PBEsol ΔSCF on r²SCAN geometries gives Sb on Ga's site in zinc-blende GaP (F-43m) (charge +2, atom: Sb with 4 P at 2.49 Å, part of the defect) (remark: such values missed their lab check, which had only other elements; one k-point can split like atoms by about 0.3 eV; less sure, as charge may have moved towards the hole) a Sb 3d XPS chemical shift vs. Sb on the Ga site (q = 0) of 1.75 eV. PBEsol ΔSCF on r²SCAN geometries gives a pair made of Sb incorporated on the Ge sublattice and a vacant Ge site in rutile GeO$_{2}$ (P4$_{2}$/mnm, no. 136) (charge -3, atom: Sb with 6 O at 1.86 to 2.05 Å, part of the defect) (remark: such values missed their lab check, which had only other elements) a Sb 3d XPS chemical shift vs. Sb on the Ge site (q = +1) of -1.75 eV. PBEsol ΔSCF on r²SCAN geometries predicts that O incorporated on the Sb sublattice in zinc blende GaSb (charge +1, atom: Sb with 4 Ga at 2.60 to 2.68 Å, 5.0 Å from the defect) (remark: such values missed their lab check, which had only other elements; one k-point can split like atoms by about 0.3 eV) has a Sb 3d BE shift vs. pristine crystal of 0.24 eV.